[r²SCAN+rVV10] PS2Se2Y in P-1, No. 2: valence band DOS mass = 3.8 m0, effective density of states at the valence band edge at 300 K = 1.9e+20 cm⁻³, splitting of the top two valence bands = 0.42 eV
[r²SCAN+rVV10] Bi3Cl10Te2 in P-1, No. 2: valence band DOS mass = 5.3 m0, effective density of states at the valence band edge at 300 K = 3e+20 cm⁻³, splitting of the top two valence bands = 0.21 eV
[r²SCAN+rVV10] AuBr4Na in P21/c, No. 14: valence band DOS mass = 4.0 m0, effective density of states at the valence band edge at 300 K = 2e+20 cm⁻³, splitting of the top two valence bands = 0.00 eV
[r²SCAN+U+rVV10] Cl4HNi in P-1, No. 2: valence band DOS mass = 6.4 m0, effective density of states at the valence band edge at 300 K = 4.1e+20 cm⁻³, splitting between the top valence band and the next same-spin band = 0.02 eV